Computed values

Compound	Space group	System	Theory	Result
Li<sub>3</sub>CoMn<sub>2</sub>O<sub>6</sub> (10-1) surface	C2	on: cation	r2SCAN+U	energy of adsorption of CO at a metal or metalloid ion site -0.44 eV; energy of adsorption of H<sub>2</sub>O at a metal or metalloid ion site -0.55 eV; relative energy of adsorption ΔE<sub>ad</sub>(CO) − ΔE<sub>ad</sub>(H<sub>2</sub>O) at a surface metal or metalloid ion 0.10 eV
columbite-type ZrTi<sub>2</sub>O<sub>6</sub> (110) surface	-	on: cation	DFT-r2SCAN	energy of adsorption of CO at a metal or metalloid ion site -0.60 eV
hübnerite (MnO₄W)	-	(010)-oriented surface, on: cation, u: Mn 4	r2SCAN+U with 4 eV on Mn	energy of adsorption of CO at a metal or metalloid ion site -0.33 eV; energy of adsorption of H<sub>2</sub>O at a metal or metalloid ion site -0.83 eV; relative energy of adsorption ΔE<sub>ad</sub>(CO) − ΔE<sub>ad</sub>(H<sub>2</sub>O) at a surface metal or metalloid ion 0.50 eV
AgZn2GaO4	I-42m	(101) surface	DFT-r2SCAN	energy of adsorption of CO at a metal or metalloid ion site -1.02 eV
LiNiNbO<sub>4</sub> (100) surface	P4<sub>3</sub>22	on: cation	r2SCAN+U	energy of adsorption of CO at a metal or metalloid ion site -0.54 eV
Zn<sub>2</sub>InGaO<sub>5</sub> (11-20) surface	P6<sub>3</sub>/mmc	on: cation	DFT-r2SCAN	energy of adsorption of CO at a metal or metalloid ion site -0.47 eV; energy of adsorption of H<sub>2</sub>O at a metal or metalloid ion site -1.37 eV; relative energy of adsorption ΔE<sub>ad</sub>(CO) − ΔE<sub>ad</sub>(H<sub>2</sub>O) at a surface metal or metalloid ion 0.90 eV
Ba<sub>5</sub>Ga<sub>6</sub>O<sub>14</sub> (111) surface	Cmc2<sub>1</sub>	-	DFT-r2SCAN	energy of adsorption of CO at a metal or metalloid ion site -0.28 eV
ZnGeTeO<sub>6</sub> (11-20) surface	P312	on: cation	DFT-r2SCAN	energy of adsorption of CO at a metal or metalloid ion site -0.46 eV